Calculated properties

When the fluorine-oxygen complex with each atom occupying its own iridium vacancy in an off-centre position in cubic Ir (Fm-3m, #225) (supercell with 108 lattice sites) is calculated with PBEsol on rescaled r2SCAN geometries (remark: not checked against measurements; may include binding to the vacancies beside the guests; the two sharing one site, which wasn't tried, may be lower; the interaction reaches far, so further shells and periodic images may matter; only an order of magnitude, with no vibrational entropy), the log10 of the equilibrium association constant K = [XY]/([X][Y]) in dilute solution at 100 °C (pair and free-solute concentrations per host atom) is 18.4 and the log10 of the equilibrium association constant K = [XY]/([X][Y]) in dilute solution at 400 °C (pair and free-solute concentrations per host atom) is 10.2.